Q: What does DFT (r2SCAN) give for O vacancy with added F near the amorphous Hf0.5Zr0.5O2/amorphous SiO2 interface (0.3 Å deep in a-Hf0.5Zr0.5O2, measured from interface 1) (remark: one site in one model; a metastable level in HSE06; includes a wider rearrangement of the stack; its depth differs with its charge; the same calculation in HSE06 missed its lab check)?
A: The 0/-1 trap level above the valence band edge of amorphous Hf0.5Zr0.5O2 is 2.54 eV.